First-principles data

* CaPd$_{2}$Sn in P6$_{3}$/mmc, neutral Ca$_{i}$, 32-atom supercell, referenced to the pure elements: rev-vdW-DF2 (remark: doubtful: it includes the strain energy of another functional's geometry) formation energy 0.31 eV
* BaNiO2 in Cmcm, Au atom occupying a Ni lattice site, 1/8 substitution: r²SCAN substitution energy 3.01 eV